Task: estimate the HSE06 result for a (010) film of IrCo (about 8 Å thick ({0001} on the underlying hexagonal axes), with Pt for the outermost Co) (remark: doubtful).
Answer: vacuum work function 5.47 eV

Task: estimate the HSE06 result for a (1 0 0)-oriented HfCuSi2 surface [P4/nmm] (t_film = 7.3 Å).
Answer: vacuum work function 4.38 eV

Task: estimate the TASK result for a (10-11)-oriented film of W3Te4 (around 14 Å in thickness).
Answer: vacuum work function 4.62 eV

Q: What does BLYP give for a (1 0 0)-oriented LaNiGe surface [P4/nmm] (t_film = 10.5 Å)?
A: The vacuum work function is 2.14 eV.

Q: What does r2SCAN+SOC give for a (1 1 0)-oriented TiNb2CN2 surface [I4/mmm] (t_film = 8.7 Å)?
A: The vacuum work function is 3.03 eV.

Task: estimate the r2SCAN result for a (1 1 0)-oriented W2Mo surface [I4/mmm] (t_film = 11.1 Å).
Answer: vacuum work function 4.73 eV

Task: estimate the SG4 result for a (11-20)-oriented Au2AgZn surface [R-3m] (t_film = 13.1 Å).
Answer: vacuum work function 4.41 eV

Q: What does HSE06 give for a (1 1 0)-oriented Cu4As surface [I4/m] (t_film = 12.3 Å)?
A: The vacuum work function is 3.93 eV.

In experiments on ZnSe (F-43m), the work function is 4.84 eV.
Task: estimate the PBEsol result for a (0 0 1)-oriented zinc selenide surface [Pmmn] (t_film = 8.0 Å).
Answer: vacuum work function 5.07 eV

Task: estimate the N12 result for a (100)-oriented film of CaPd2InGa (ca. 9 Å thick, in the ordered crystal's own setting, outermost Ga sites occupied by Si).
Answer: vacuum work function 3.54 eV

Task: estimate the r2SCAN+SOC result for a (1 1 0)-oriented LaYAgCu surface [F-43m] (t_film = 12.7 Å).
Answer: vacuum work function 2.98 eV

Task: estimate the HSE12s+SOC result for a (0 0 1)-oriented TaCuGe surface [Pnma] (t_film = 3.7 Å).
Answer: vacuum work function 4.14 eV